Simulation summary

Calculations on the He + Os system (two neutral atoms in free space) (lowest-lying state found, classical elastic scattering, repulsive part of the interaction, Os initially at rest, vs. He lab kinetic energy) with scalar-relativistic r²SCAN (remark: not checked against measurements) yield a nuclear stopping cross section (at 102 eV) of 6.93 eV Å², a nuclear stopping cross section (at 306 eV) of 11.2 eV Å², a nuclear stopping cross section (at 1021 eV) of 16.3 eV Å² and a nuclear stopping cross section (at 3063 eV) of 19.6 eV Å².
With r²SCAN+rVV10, we obtain for the (10-10) 180° domain wall in wurtzite Zn0.750Cd0.250O (zigzag inversion domain boundary (IDB*), single random configuration of 216 sites) a mean bond length of Zn (inside a domain) of 1.974 Å, a mean bond length of Cd (inside a domain) of 2.174 Å, a mean bond length of Zn (at the wall) of 1.972 Å and a mean bond length of Cd (at the wall) of 2.182 Å.
With RPBE, we obtain for an isolated Ru adatom on W(110) with 25% Cr in the top layer (remark: the same calculation in r2SCAN+rVV10 missed its lab check on metal adatoms; the slab's magnetism may be an artefact; the added element's arrangement is assumed) an adsorption energy from the free atom (negative if bound) of -6.235 eV.
With rev-vdW-DF2, we obtain for the reaction Ru(acac)3* → Ru(CH3C(O)CHC(CH2)O)(acac)2* + H* on Ru(0001) precovered with 5.0 O per nm² (1.59 nm² cell, acac: acetylacetonate) (remark: this method missed its lab check on clean surfaces' barriers) an activation barrier from the adsorbed reactant of 0.13 eV and an energy of the transition state less that on the clean surface, both relative to the gas of 0.57 eV.
With B2GP-PLYP-D3(BJ)//ωB97X-D3(BJ), we obtain for the gas-phase dissociative electron attachment e⁻ + WCp(CO)2(NO) → WCp(CO)2 + NO⁻ (remark: not checked against measurements; a ground state's spin is unsure) a thermochemical threshold energy at 0 K of 4.68 eV.
Calculations on a gain peak (mostly the C-C stretch of CH bonded to two C and Hf) in the infrared difference spectrum (after less before, reacting groups only, field normal to the surface, 20 cm-1 line width) of the step O-H* + Hf(MeCp)2Me(OMe) → O-Hf(MeCp)2(OMe)* + CH4 on α-cristobalite SiO2(101) with 4.9 single silanols per nm² (1.6 nm² cell) with r²SCAN+rVV10 (remark: such values missed their lab check in r2SCAN+rVV10; the product may have lower forms) yield a harmonic wavenumber of 1379 cm-1.
Calculations on Ga on P's site in zinc-blende InP (F-43m) (net spin 1 μB at charge -1 and 0 μB at charge -2) with DD-r²SCAN (remark: such values missed their lab check) yield a vertical emission energy if radiative (electron capture at charge -1) of 0.10 eV, a vertical photoionization energy (electron release from charge -2) of 0.60 eV, a vertical emission energy if radiative (hole capture at charge -2) of 0.88 eV and a vertical photoionization energy (hole release from charge -1) of 1.37 eV.
Calculations on the process YCl3(CO)(g) + e⁻ → YCl2(CO)(g) + Cl⁺(g) + 2e⁻ with B2GP-PLYP-D3(BJ)//ωB97X-D3(BJ) (remark: not checked against measurements) yield a thermochemical threshold energy at 0 K of 18.04 eV.
Calculations on W on Si's site in W5Si3 (I4/mcm) (site of multiplicity 8 and symmetry m.2m) with RPBE + dilute-defect thermodynamics (remark: not checked against measurements) yield an effective (Arrhenius) formation energy at 300 °C (stoichiometric crystal) of 0.36 eV, an effective (Arrhenius) formation energy at 300 °C (0.2 at.% excess Si) of 1.31 eV and an effective (Arrhenius) formation energy at 300 °C (0.2 at.% excess W) of 0.00 eV.
With ωB97M-V/SMD//B3LYP-D4 with 12 explicit outer waters, we obtain for the binding of F⁻ to [SnF2(H2O)4]²⁺ in aqueous solution to form [SnF3(H2O)3]⁺ and H2O (remark: this method missed its lab check; the method's mean absolute error on like measurements is 1.8 log units) a log10 of the binding constant at 25 °C of 4.6 and a standard Gibbs energy of reaction at 25 °C of -26.4 kJ/mol.
With LAK ΔSCF on r²SCAN geometries, we obtain for a Ga atom (neighbours O at 1.83, 1.84 and 1.89 Å; H at 1.59 Å; nearest metal Zn at 3.09 Å; 1.59 Å from the defect) at an O vacancy holding one H (charge -1; as H on metal; the missing O was bonded to 2 In, 1 Ga and 1 Zn; nearest metals Zn at 1.8 Å, Ga at 1.9 Å, In at 2.0 Å, In at 2.6 Å and In at 3.8 Å) in amorphous InGaZnO4 of low density (5.24 g/cm³) (remark: not checked against measurements; a learned potential made the glass; it may ionize in a larger cell; metals trap two of the electrons, and in HSE06 such forms are almost never as stable as charge +1; without the cell's charged background, about 0.2 eV higher per unit of positive charge) a core-level Ga 2p binding-energy shift (relative to its element's mean in the defect-free film) of -0.22 eV.
With HSE06 on r²SCAN+rVV10 geometries, we obtain for an unsupported 8-cation-layer HfO2 (100) slab cleaved from the tetragonal P42/nmc phase (top and bottom surfaces each with 1 HF added per 37 Å², Miller indices of the 3.6 × 3.6 × 5.2 Å cell) (remark: not checked against measurements; it may have no barrier to the lower form; rough, as the bare film leaves this phase; only metastable) an energy change from the bare film (per HF taken up, negative if favorable) of -1.792 eV.